PBEsol gives monoclinic Co3CsO6(100) surface (C2/m) (9.4 Å thick film) a workfunction of 5.23 eV.
HSE06 predicts that hexagonal RuTaGe(11-20) surface (P-6m2) (10.6 Å thick film) has a workfunction of 4.52 eV.
HISS gives trigonal In2AuNiPd(11-20) surface (P3m1) (6.6 Å thick film) a workfunction of 4.50 eV.
MS-PBEl predicts that monoclinic AuFeSb4(110) surface (P2/m) (6.3 Å thick film) has a workfunction of 4.34 eV.
LDA gives the (110) surface of B2 TiRu (Pm-3m) (10.8 Å film) a workfunction of 4.39 eV.
HSE06 gives the (10-10) surface of Mo2Zn (P-3m1) (19.1 Å film) a workfunction of 3.84 eV.
PBEsol gives monoclinic NiNbZrSi2(001) surface (C2/m) (8.2 Å thick film) a workfunction of 3.51 eV.
r²SCAN predicts that a (110)-oriented film of InTa3 (slab thickness of about 7 Å) has a workfunction of 4.74 eV.
BLYP gives tetragonal Bi2PdY(100) surface (P4/nmm) (6.9 Å thick film) a workfunction of 3.76 eV.
r²SCAN gives the (010) surface of Ir2MnTe6 (C2/m) (7.9 Å film) a workfunction of 4.91 eV.
HSE06 gives tetragonal CoB(110) surface (I4_1/amd) (4.1 Å thick film) a workfunction of 5.19 eV.
PBEsol predicts that the (110) surface of TiNbV (P4/nmm) (4.5 Å film) has a workfunction of 4.47 eV.
PBEsol gives trigonal Ni2CoWSi5(11-20) surface (P3m1) (7.5 Å thick film) a workfunction of 4.88 eV.
optPBE-vdW predicts that a neutral missing I atom (v_I) in a sheet of MnMg2I6 (calculated in a cell of 36 atoms) has a workfunction of 3.96 eV.
PBEsol gives orthorhombic Ca2PF(010) surface (Pmmn) (6.4 Å thick film) a workfunction of 2.57 eV.
r²SCAN gives monoclinic RhRu5(100) surface (C2/m) (14.1 Å thick film) a workfunction of 4.60 eV.
v2-sregTM gives hexagonal Fr3As(0001) surface (P6_3/mmc) (5.7 Å thick film) (remark: doubtful) a workfunction of 1.87 eV.
LDA predicts that the (110) surface of Ti5Ru3 (P4/mmm) (6.5 Å film) has a workfunction of 4.13 eV.
EV93 predicts that tetragonal ordered Zr0.8Ti0.2C(001) surface (I4/mmm) (11.5 Å thick film) has a workfunction of 3.48 eV.
TM gives monoclinic Ga2CoMg(010) surface (P2_1/c) (7.1 Å thick film) a workfunction of 4.45 eV.
AM05 predicts that hexagonal ordered W0.25Mo0.75Ru(11-20) surface (P-6m2) (5.5 Å thick film) has a workfunction of 3.99 eV.
GAM predicts that the (110) surface of Ti2FeCoSb2 (I-42d) (8.3 Å film) has a workfunction of 4.00 eV.
r²SCAN+rVV10 predicts that tetragonal NiB(110) surface (I4_1/amd) (6.2 Å thick film) has a workfunction of 5.45 eV.
r²SCAN predicts that rhombohedral Fe7Zr6(10-11) surface (R-3m) (8.5 Å thick film) has a workfunction of 3.50 eV.
PBEsol predicts that hexagonal SnFrAs(10-10) surface (P6_3mc) (11.0 Å thick film) (remark: doubtful) has a workfunction of 2.82 eV.
HSE06 predicts that tetragonal NiRuY2(110) surface (P4/mmm) (9.5 Å thick film) has a workfunction of 3.34 eV.
LDA gives trigonal RuCrMo2N4(11-20) surface (P3m1) (7.0 Å thick film) a workfunction of 4.54 eV.
HSE06 predicts that tetragonal NiCo2Fe2(100) surface (I4mm) (4.9 Å thick film) (remark: doubtful: the run may have ended in a false, metastable or unconverged electronic or spin state) has a workfunction of 4.19 eV.
rMS-RPBEl predicts that orthorhombic IrCr(100) surface (Pmma) (12.5 Å thick film) has a workfunction of 4.80 eV.
PBEsol predicts that the (100) surface of Ru2Ir3Co2 (C2/m) (4.3 Å film) has a workfunction of 4.89 eV.
PBEsol gives the (110) surface of YbVO4 (I41/amd) (7.4 Å film) a workfunction of 7.16 eV.
HSE06 predicts that the (111) surface of UIr3 (Pm-3m) (9.2 Å film) has a workfunction of 4.22 eV.